Task: estimate the DFT-r2SCAN result for Mg substituting for Mn (Mg_Mn) (6-fold site) in rhombohedral Mn₃Cr₃Te₈ [R3̄m, rhombohedral] (1-in-6 replacement).
Answer: density of electronic states g(E) within roughly 0.4 eV on either side of the Fermi level 0.205 states/eV per atom, electron spin polarization in an energy window around EF 98.00 %, net spin magnetic moment per cell 41 μB and highest spin moment of any atom 4.415 μB

Q: What does DFT-PBEsol give for Zn substituting for vanadium (Zn_V) in tetragonal V₂MgO₄ [I4₁/amd, tetragonal] (1-in-8 replacement)?
A: The density of electronic states g(E) within roughly 0.4 eV on either side of the Fermi level is 0.591 states/eV per atom, the electron spin polarization in an energy window around EF is 3.15 %, the net spin magnetic moment per cell is 1.417 μB and the highest spin moment of any atom is 1.297 μB.

Q: What does optB88-vdW give for trigonal Ta₂Hf₃S₃Se₇ [P3m1, trigonal]?
A: The density of electronic states g(E) within roughly 0.4 eV on either side of the Fermi level is 0.329 states/eV per atom.

Task: estimate the BEEF-vdW result for Sb substituting for Te (Sb_Te) (site 2 of 3) in monoclinic Hf₂STe₃ [Pm, monoclinic] (1-in-12 replacement).
Answer: density of electronic states g(E) within roughly 0.4 eV on either side of the Fermi level 0.270 states/eV per atom

Q: What does DFT-HSE06 give for monoclinic IrYO₄ [P2₁/c, monoclinic]?
A: The density of electronic states g(E) within roughly 0.4 eV on either side of the Fermi level is 0.338 states/eV per atom.

Q: What does SOGGA give for Au2Cu2Sn [P4/mbm]?
A: The density of electronic states g(E) within roughly 0.4 eV on either side of the Fermi level is 0.271 states/eV per atom.

Q: What does DFT-r2SCAN give for Nb substituting for Sn (Nb_Sn) in cubic SnCo₂Mn [Fm3̄m, cubic] (1-in-8 replacement)?
A: The density of electronic states g(E) within roughly 0.4 eV on either side of the Fermi level is 0.508 states/eV per atom, the electron spin polarization in an energy window around EF is 5.77 %, the net spin magnetic moment per cell is 41.74 μB and the highest spin moment of any atom is 3.603 μB.

Task: estimate the TM result for alpha-PtTi.
Answer: density of electronic states g(E) within roughly 0.4 eV on either side of the Fermi level 0.991 states/eV per atom

Q: What does optB86b-vdW give for tetragonal AgAu₆ [P4/mmm, tetragonal]?
A: The density of electronic states g(E) within roughly 0.4 eV on either side of the Fermi level is 0.252 states/eV per atom.

Task: estimate the r2SCAN+rVV10 result for a neutral Ga-on-Zn antisite defect (Ga_Zn) (next to 4 Mg and 8 Pd) in tetragonal GaZn₂Pd₄Mg [P4/mmm, tetragonal] (cell size N_atoms = 32).
Answer: density of electronic states g(E) within roughly 0.4 eV on either side of the Fermi level 0.299 states/eV per atom

Q: What does r2SCAN+D3(BJ) give for CdI2-type HfTe₂?
A: The density of electronic states g(E) within roughly 0.4 eV on either side of the Fermi level is 0.195 states/eV per atom.

Task: estimate the SOGGA11 result for Ni substituting for Mn in AgCu2MnSe4 [I-42m] (1 in 4).
Answer: density of electronic states g(E) within roughly 0.4 eV on either side of the Fermi level 0.704 states/eV per atom, electron spin polarization in an energy window around EF 18.69 %, net spin magnetic moment per cell 8.108 μB and highest spin moment of any atom 3.403 μB